Formula, Symmetry, Case, Method, Lowest optical phonon at the zone centre (negative if imaginary) [cm⁻¹]
BaGa, "R-3m, No. 166", [11-20] axis strained uniaxially by -1.5%, DFT (PBEsol), 31.94